Simulation summary

According to r2SCAN, ordered TiGe0.5Si1.5 in #123 (in the unit cell of W2GeSi3) has a density of states within about 0.4 eV of the Fermi energy of 0.778 states/eV per atom.

At the PBEsol level, ScYAuAg in #216 shows a single-crystal elastic constant C44 of 26.62 GPa, a Poisson's ratio (Voigt–Reuss–Hill average) of 0.377, a longitudinal wave speed cL in a polycrystal of 3.826 km/s, an isotropic aggregate VS of 1.702 km/s and a Debye temperature from elastic wave velocities of 207.7 K.

At the PBEsol level, In4AlGaN6 in #6 (+2% uniaxial deformation along [100]) (remark: without LO-TO splitting) shows a top zone-centre optical mode of 662 cm-1.

According to LDA+U, MgNdPtGe2 in I-4m2 has a magnetic moment per atom of 0.70 μ_B/atom.

At the r2SCAN level, Ba2SrCaSe4 in #10 shows a static dielectric constant of 12.1.

According to LDA, W2B in #140 has a density of states within about 0.2 eV of the Fermi energy of 0.574 states/eV per atom.

According to optPBE-vdW, orthorhombic SiS2 (under uniaxial strain of +3% in the [100] direction, other dimensions fixed) has a lowest optical phonon frequency at Γ (imaginary shown as negative) of 67.37 cm-1.

According to PBEsol, Gd2O2S in #164 (in the unit cell of Er2O2S) has a lowest optical phonon frequency at Γ (imaginary shown as negative) of 112.3 cm-1.

According to r²SCAN+D3(BJ)+SOC, NbMoN2 in Pmc21 has an atomic volume of 10.3 Å3/atom.

At the PBEsol level, Ba2SrIn in #99 shows a mean ρ0 × λ over crystal directions of 23.42 10⁻¹⁶ Ω m², a (ρλ)_ab of 19.01 10⁻¹⁶ Ω m², a bulk resistivity × MFP, c direction of 43.63 10⁻¹⁶ Ω m², a Poisson's ratio (Voigt–Reuss–Hill average) of 0.231, a longitudinal wave speed cL in a polycrystal of 2.488 km/s and an isotropic aggregate VS of 1.473 km/s.

According to MACE-MPA-0 (machine-learned potential), BeOsPb in I4mm has a lowest optical phonon frequency at Γ (imaginary shown as negative) of 50.27 cm-1.

At the SCAN level, CoGe2Al6 in #189 shows a heat of formation of -0.17 eV/atom.